Computed values

gaseous SeS, name: selenium monosulfide; ωB97M-V without VV10//ωB97X-D3(BJ) (remark: not checked against measurements); electronic contribution to the mean static polarizability: 7.23 Å3
Sn(NMe2)4 adsorbed on bare Si(100), with buckled dimers (p(2×2)), non-dissociative adsorption, θ = 0.85 nm⁻²; RPBE-D3//r2SCAN+rVV10 (remark: the same calculation in r2SCAN+rVV10 missed its lab check; at best metastable, as a reacted form is lower in r2SCAN+rVV10); electronic adsorption energy ΔE_ads, exothermic negative: -1.61 eV
CH3N(CH3)CHC(CH2)O* dissociation to CH3N(CH2)CHC(CH2)O* + H* at the (111) surface of copper; RPBE//rev-vdW-DF2 (remark: not checked against measurements); ΔrE for separately adsorbed species: 0.69 eV
wurtzite AlN in P6_3mc, #186, oxygen interstitial; hybrid DFT (HSE06); nearest-neighbour O–N distance, charge state +1: 1.36 Å; nearest-neighbour O–N distance, charge state 0: 1.46 Å; nearest-neighbour O–Al distance, charge state -2: 1.81 Å
aqueous species Co(CH3S)(H2O)5⁺, octahedral, quartet, ligand bound by 1 thiol S; ligand, in any protonation state: methanethiolate; ωB97M-V/SMD//B3LYP-D4 with no outer waters; partial charge on Co from IAO population analysis: 1.32 e; intrinsic atomic orbital charge on the methanethiolate ligand: -0.69 e; average IAO charge per water ligand: 0.07 e; q_IAO(most positive H): 0.430 e; electron spin population at the cobalt centre: 2.75
a-Al2O3 with a surface OH coverage of 7.2 per nm², reaction RuCp2 → Ru(C5H5)* + C5H5* (RuCp2 = bis(cyclopentadienyl)ruthenium), surface cell area 1.11 nm²; optB88-vdW//r2SCAN+rVV10 (remark: not checked against measurements; one patch of a glass that a learned potential made; the slab has a lower form); ΔEr for forming the adsorbed products from the non-interacting reactants, with the surface annealed: 1.73 eV
bare CoSi2(111), ending in a Si-Co-Si trilayer, intact adsorbed NH2, coverage 0.91 per nm²; r2SCAN on r2SCAN+rVV10 geometries; work function Φ of the adsorbate/substrate system: 4.71 eV
clean W(110), reaction [C5H7O2]* + Mo(NtBu)2(NMe2)2 → NMe2* + [C5H7O2]Mo(NtBu)2(NMe2)* (Mo(NtBu)2(NMe2)2 = bis(tert-butylimido)bis(dimethylamido)molybdenum) at a full inhibitor layer of acetylacetone (enol) (bound by Hacac → C5H7O2* + ½ H2; 2.7 per nm²), less one molecule per cell,, 1.48 nm² periodic slab, gas held at 10 Pa; transition-state theory on r2SCAN+rVV10 (remark: not checked against measurements; from a constrained structure, not a true saddle; with estimated vibrations); log10 of the first-order pre-exponential factor for reaction of the adsorbed species in s⁻¹ at 250 °C: 13.1; log10 of the first-order rate constant for reaction of the adsorbed species, in s⁻¹, at 250 °C: -9.4
dissociative electron ionisation of isolated YH2(OH) (products: YH2, OH⁺, 2 e⁻); B2GP-PLYP-D3(BJ)//ωB97X-D3(BJ) (remark: not checked against measurements); thermochemical threshold at 0 K: 18.56 eV
amorphous SiO2 with 4.1 OH per nm², reaction Ru(dmbd)(CO)3 → Ru(dmbd)(CO)2* + CO (Ru(dmbd)(CO)3 = tricarbonyl(2,3-dimethylbutadiene)ruthenium) at a full inhibitor layer of (dimethylamino)trimethylsilane (bound by SiMe3(NMe2) + H* → SiC3H9* + C2H7N; 2.8 per nm²), less one molecule per cell,, 1.45 nm² cell; rev-vdW-DF2//r2SCAN+rVV10 (remark: not checked against measurements; a spectator ligand has slipped on or left its metal; one patch of a glass that a learned potential made; the slab has a lower form); ΔE_rxn (separated reactants → separated products): 2.00 eV
Si-N bond breaking by OH⁻(aq) in SiCN modeled as a Si(NH2)3-N(CH3)2 cluster, with 3 extra explicit water molecules and 1 M etchant, via an associative route; ωB97M-V/SMD//B3LYP-D4 (remark: this method missed its lab check; ωB97M-V's Si-N barriers are far below those from measured etch rates); gas-phase electronic energy term in the Gibbs free energy barrier ΔG‡ at 25 °C: -22.0 kJ/mol; solvation contribution to the Gibbs free energy of activation (implicit solvent, 25 °C): 22.3 kJ/mol; zero-point component ΔE_ZPE of the Gibbs activation energy at 25 °C: 8.0 kJ/mol; thermal correction to ΔH‡ at 25 °C (ZPE not included): -4.7 kJ/mol; activation entropy term −TΔS‡ at 25 °C: 63.5 kJ/mol
CH2NH2(ads) → CHNH2(ads) + H(ads) on Al-terminated γ-TiAl(110); r2SCAN+rVV10//rev-vdW-DF2 (remark: not checked against measurements; the slab's lower magnetic state isn't used); ΔrE for separately adsorbed species: -0.18 eV